A Mg_Zn-V_Zn pair in ZnO (charge 0, spin 1, about C1 symmetry, nucleus: Zn with 4 O at 1.93 to 2.01 Å, 3.97 Å from the atom with the most spin) was studied in PBEsol on HSE06 geometries (remark: the isotropic part lacks core polarization), where its isotropic hyperfine coupling constant of ⁶⁷Zn equals -7.27 MHz and its b(⁶⁷Zn) (hyperfine convention A∥ = a + 2b) equals 1.07 MHz.